Computed values

DFT-PBEsol predicts that AlBAs₂ (R3m) (-2% axial strain in the [1-100] direction) has a strain energy E_s of 3.474 meV atom⁻¹ and a uniaxial tensile stress (negative in compression) of -3.065 GPa. DFT-r2SCAN predicts that Ag₂HgGeS₃Te (Cm) (under biaxial strain of +1.5% in the (001) plane) has a strain energy E_s of 1.547 meV atom⁻¹ and a mean biaxial stress (tension positive) of 0.650 GPa.